Simulation summary

## Li4ScF7 (space group #2)
diffusion Monte Carlo on cohesion (with LDA's fixed nodes) results
cohesive energy by diffusion Monte Carlo: 4.859 eV per atom